Simulation summary

formula  symmetry  case  method  remark  result  lab value
C2 Si1 W1(11-20)  R3m  9.3 Å thick film  LDA  -  work function 4.93 eV  -
Ge2 Pb2 Se3 Te1  Cm  -  PBE  -  E_form -0.34 eV/atom  -
indium aluminum antimonide (InAlSb2)  R3m  (11-20) face, 4.5 Å thick film  PBEsol  -  calculated direct band gap 1.353 eV  -
Al1 B1 N1 P1  I212121  -  LDA  -  E_form -0.64 eV/atom  -
intermetallic Mn3Sn(0001)  P63/mmc  6.5 Å thick film  PBE  -  average nearest-neighbor distance 2.578 angstrom; film thickness (nucleus to nucleus) 4.882 angstrom; minimum distance between any two atoms 2.502 angstrom  -
palladium silicide (Pd2Si)  I4/mmm  neutral Pd vacancy, (001) biaxial strain ε = +1.5%, 24-atom cell, Si-rich limit  PET-OMat-S (machine-learned potential)  -  formation enthalpy 0.93 eV  -
C1 Ge4 Si3 Sn2(010)  Imm2  7.9 Å thick film  PBE  -  calculated energy gap 0.00 eV  -
Co4NiAl5  P4/m  neutral Co vacancy, 30-atom cell  PBE  -  near-Fermi-level density of states (DOS, window half-width ≈ 0.4 eV) 0.504 states/eV per atom; DOS spin polarization near EF 4.31 %; cell spin magnetic moment 0.832 Bohr magnetons; highest spin moment of any atom 0.125 Bohr magnetons  -
antimony phosphate (SbPO4)  P21/m  Si on the P site, site fraction 1/4  vdW-DF2  doubtful: the moment doesn't fit the electron count, so bands are partly filled on this k-mesh  cell spin magnetic moment 0.630 Bohr magnetons; highest spin moment of any atom 0.129 Bohr magnetons  -
GaAl4PSb4  R3m  (11-20) surface, 6.4 Å film  PBEsol  -  average nearest-neighbor distance 2.567 angstrom; film thickness (nucleus to nucleus) 4.947 angstrom; minimum distance between any two atoms 2.325 angstrom  -
Mo3 S6 Se2 Ta1  Pm  -  LDA  doubtful: it includes the strain energy of another functional's geometry  E_form -1.02 eV/atom  -
Fe1 P1 Se3  R-3  ultrathin sheet, layer count 3  LDA  doubtful  near-Fermi-level density of states (DOS, window half-width ≈ 0.2 eV) 0.534 states/eV per atom  -
w-aluminum nitride  -  neutral Al vacancy, -1.5% biaxial strain in the (0001) plane, 36-atom supercell  HSE06@PBE  doubtful  cell spin magnetic moment 3 Bohr magnetons  -
Ge1 Ni2 Si1(010)  Pmn21  10.8 Å thick film  LDA  doubtful: it includes the strain energy of another functional's geometry  surface energy 2.11 J/m²  -
rhombohedral bismuth selenide  -  -  PBE+D3(BJ)  -  a-axis length 4.145 angstrom; length of lattice vector c 28.43 angstrom; density ρ 7.710 g/cc; average nearest-neighbor distance 2.905 angstrom; average spacing between adjacent layers 9.478 angstrom  a = 4.15, c = 28.65 Å (Bi2Te3 type), density = 7.5 g/cm³ (hexagonal, 298 K)
zirconium tin selenide (ZrSn2Se6)  -  ultrathin sheet  PBEsol  doubtful: the gap is so narrow that the bands may be inverted  effective mass of electrons 0.43 m0  -